| compound | symmetry | system | theory | remark | result |
|---|---|---|---|---|---|
| Sr2AgZn intermetallic | No. 38 | (010) slab, 9.1 Å slab | r²SCAN | - | mean nearest-neighbour (NN) spacing 2.974 Å; separation of the film's two opposite outermost atomic planes 6.928 Å; shortest interatomic distance 2.645 Å |
| RhPSe | No. 198 | (110) slab, 8.2 Å slab | WC | doubtful: it includes the strain energy of another functional's geometry | γ_surf 1.92 J/m^2 |
| MnNiSn intermetallic | No. 194 | (11-20) slab, 8.6 Å slab | r²SCAN+rVV10 | - | E_vac − EF 4.66 eV |
| monoclinic yttrium orthoniobate | - | Sr on the Nb site, 1 in every 4 substituted | r²SCAN | - | a-axis length 7.381 Å; unit-cell edge length b 11.12 Å; lattice parameter c 5.314 Å; avg. dopant–NN distance (4 neighbors) 2.396 Å; relative change in volume per atom 4.953 % |
| lanthanum ruthenium silicide (La2RuSi) | No. 160 | neutral vacancy on the Ru sublattice, 28 atoms per supercell | SG4 | doubtful: the average over energy may be far from the value at the Fermi level itself, and can even change the other way | N(E) within ~0.4 eV of EF 1.113 states/eV per atom |
| Sn3S4Se2 | - | sheet | HSE06 | - | E_vac − E_CBM 4.98 eV |
| In5PAs2Sb2 | No. 119 | - | PBEsol | - | B0 52 GPa |
| WCr | - | (001) film, about 12 Å thick, with Ta for the outermost W | HSE06 | - | calculated band gap 0.00 eV |